Calculated properties

Q: What does r²SCAN + T-matrix and Boltzmann transport give for a silicon substitutional on gallium in zinc-blende gallium antimonide (F4̄3m) (charge +1, no free-carrier scattering, 1e20 defects/cm³, 300 K, relaxation-time approximation) (remark: this method missed its lab check on dopants that give free carriers; the defect's scattering is probably a little low)?
A: The cut-off frequency below which phonon modes account for 50% of the lattice heat conduction is 1.1 THz and the phonon mean-free-path threshold below which 50% of heat conduction occurs is 600 nm.